Calculated properties

Formula; Functional; Remark; Result
VSi2/CdTe(001) Schottky junction; r2SCAN with HSE06 band edges; "this method failed a lab check: a barrier's change between two contacts on one III–V crystal; this method failed a lab check: a barrier's change between two nitrides or other such compounds on Si or Ge"; "n-SBH 0.515 eV; p-SBH 0.728 eV"
WO3(001) [P4/nmm] with a CaMnO3(010) [Pnma] overlayer; r2SCAN+rVV10; -; "interfacial work of separation 0.615 J m⁻²; shortest interatomic distance across the interface 1.95 angstrom; interfacial dipole 0.288 eV"
1L-PtSe2 supported on TaN(110); r2SCAN+rVV10; the sheet didn't stay whole; "work per unit area to rigidly separate the interface 2.99 J m⁻²; interlayer distance 2.29 angstrom; work function Φ of the contact 4.33 eV; sheet-induced vacuum level shift 0.678 eV"
In0.25Ga0.75As/Al0.1875Ga0.8125As0.9375Sb0.0625 on GaAs(001); HSE06 with spin–orbit coupling; -; "barrier height for electrons going from In0.25Ga0.75As to Al0.1875Ga0.8125As0.9375Sb0.0625 0.350 eV; barrier height for holes going from In0.25Ga0.75As to Al0.1875Ga0.8125As0.9375Sb0.0625 0.101 eV; calculated Eg(In0.25Ga0.75As) 0.950 eV; calculated Eg(Al0.1875Ga0.8125As0.9375Sb0.0625) 1.40 eV"
Cu(100) [Fm-3m] with a Zr2Si(001) [I4/mcm] overlayer, fit 3; r2SCAN+rVV10; -; "interfacial work of separation 3.41 J m⁻²; shortest interatomic distance across the interface 2.62 angstrom; contact potential Vc -0.359 eV"
Ho/CdZnTe2(001) Schottky junction; r2SCAN with HSE06 band edges; "this method failed a lab check: a barrier's change between two contacts on one III–V crystal; this method failed a lab check: a barrier's change between two nitrides or other such compounds on Si or Ge; 4f levels left out"; "n-SBH 0.0697 eV; p-SBH 1.41 eV"
interface between Hf(0001) and HfO2(210) (polar orthorhombic hafnia structure); r2SCAN+rVV10; this method failed a lab check: a work of adhesion's change between two substrates; "interfacial work of separation 2.08 J m⁻²; work of adhesion (capped at twice the metal surface energy) 2.08 J m⁻²; wetting angle 92.2 deg"
P63/mmc Zr(0001) on F-43m BeTe(110); r2SCAN+rVV10; -; "shortest interatomic distance across the interface 2.55 angstrom; interfacial dipole 0.398 eV"